| Crystal | Space group | System | Theory | Volume per atom [A^3/atom] |
|---|---|---|---|---|
| WMoSb2 | P-3m1 | - | PBE | 21.7 |
| GaTlSeTe | P3m1 | -1.2% biaxial strain parallel to (0001) | PET-OMat-S+D3(BJ) (machine-learned potential) | 29.7 |